{"formula": "SiHI₃ adsorbed on the Si-terminated (101̄1) surface of hexagonal MoSi₂", "xc": "rev-vdW-DF2", "longest I-Si bond length within the adsorbate [Å]": 2.47, "Si-H bond length within the adsorbate [Å]": 1.48}